First-principles data

Br4Zr [P2/c]
functional: r2SCAN+rVV10
remark: doubtful: it includes the strain energy of another functional's geometry
formation energy from the elements: -1.83 eV per atom
lab value: Br4Zr (cubic, Pa-3): formation enthalpy -759 kJ/mol

HfZrV2Sn2 [Cmcm]
functional: HSE06
bulk modulus B0: 138 GPa

InGa3As4 [Pmm2], +1% biaxial strain in the (010) plane
functional: PBEsol
lowest optical-branch frequency at the BZ center (negative for an imaginary mode): 54.41 cm^-1

scheelite-type CaMoO4, +2% uniaxial deformation along [001], cell otherwise fixed
functional: r2SCAN
lowest optical-branch frequency at the BZ center (negative for an imaginary mode): 109.0 cm^-1
one-third of the trace of the high-frequency dielectric tensor: 3.687
isotropically averaged refractive index n(λ → ∞): 1.920
birefringence Δn (ne − no): 0.003
lab value: unstrained CaMoO4 (powellite, I41/a): size of the birefringence 0.011 (at 589 nm); unstrained CaMoO4 (powellite, tetragonal, I41/a): refractive index 1.974 (at 589 nm)

Ni2V [Cmcm]
functional: r2SCAN+rVV10
density of states within about 0.4 eV of the Fermi energy: 0.779 states/eV per atom
spin polarization ratio near the Fermi energy: 4.42 %
largest local magnetic moment (spin contribution): 0.501 μB

CdInRh [Imma]
functional: HSE03
mean atomic volume: 21.0 Å^3/atom

AgBaGe3 [I4mm]
functional: MS1
mean atomic volume: 22.8 Å^3/atom

Au2CuIn3Ni3Pd3 [P-1]
functional: r2SCAN
mean atomic volume: 15.1 Å^3/atom

InGaP2 [R3m]
functional: optB88-vdW
mean atomic volume: 24.1 Å^3/atom

KBrI2 [P63/mmc]
functional: r2SCAN+D3(BJ)
remark: without LO-TO splitting
highest-frequency Γ mode without LO–TO splitting: 190 cm^-1

InN6ScW2 [Pm]
functional: PBEsol
mean atomic volume: 14.0 Å^3/atom

Al4TiSnO10 [Amm2]
functional: PBE0-1/3
elastic Debye temperature θD: 724.6 K